Simulation summary

| Formula | Case | Theory | Remark | Initial-state chemical shift of the O 1s binding energy from its mean in the defect-free film [eV] | Initial-state contribution to the O 1s binding energy shift, referenced to the same atom with no defect present [eV] |
|---|---|---|---|---|---|
| amorphous InGaZnO4 of low density (5.24 g/cm³) | O atom (bonded to 1 In and 2 Ga; 3.11 Å from the defect) (the higher in shift of 2 such) at an O vacancy (charge 0; the missing O was bonded to 2 In and 1 Ga; nearest metals In at 2.4 Å, In at 2.5 Å, Ga at 3.1 Å, Ga at 3.4 Å and In at 3.5 Å) | DFT-r2SCAN | not checked against measurements; a learned potential made the glass; with the core hole its sign may differ | -0.02 | -0.12 |